Ruddlesden–Popper Sr4Cr3O10, N at the O position (N_O) (site 2 of 4), N doping level: 10% by PBEsol+DMFT (remark: not the ground state) => largest lasting moment of a d shell in the paramagnet 2.754 μB, largest instantaneous moment of a d shell 2.970 μB